Calculated properties

Q: What does DFT (r2SCAN) give for EuNNi (P42/mmc, No. 131)?
A: The spontaneous magnetization is 1.50 T and the DOS spin polarization at EF is 91 %.

Q: What does DFT (r2SCAN) give for Cu2Na2O6Te (C2/m, No. 12)?
A: The unsigned on-site spin magnetic moment (Cu, w/ SOC) is 0.65 μB.

Task: estimate the DFT (r2SCAN) result for BaGaNaS3 (Pnma, No. 62).
Answer: effective mass of holes in the c direction 0.30 m0 and hole eff. mass (b direction) 3.4 m0

Q: What does DFT (r2SCAN) give for NiTi2 (Fd-3m, No. 227)?
A: The plasma frequency is 1.58 eV, the vF,rms is 1.18 ×10⁵ m/s, the electrical resistivity times electron MFP is 26.2 ×10⁻¹⁶ Ω m² and the degree of spin polarization of the current is -7 %.

Task: estimate the DFT (r2SCAN) result for AgMgO7P2 (C2, No. 5).
Answer: band-gap shift per unit pressure 7.4 meV/GPa, calculated volumetric deformation potential of the energy gap -0.81 eV, calculated logarithmic volume derivative of the minimum direct bandgap -1.19 eV, logarithmic volume derivative of the magnetic moment -0.10 and incompressibility K 108 GPa

Task: estimate the DFT (r2SCAN) result for AuSn3Sr2 (Cm, No. 8).
Answer: average net Bader charge per Sr atom 1.35 e, average net Bader charge per Au atom -1.20 e and average net Bader charge per Sn atom -0.50 e

Q: What does DFT (r2SCAN) give for InNTi3 (C2/m, No. 12)?
A: The imaginary dielectric function ε2 (interband only) at 3 eV is 12 and the imaginary dielectric function ε2 (interband only) at 5 eV is 9.9.

Task: estimate the r2SCAN+U result for Cu2EuNbO8Sr2 (I4/mcm, No. 140).
Answer: heat of formation -2.58 eV atom⁻¹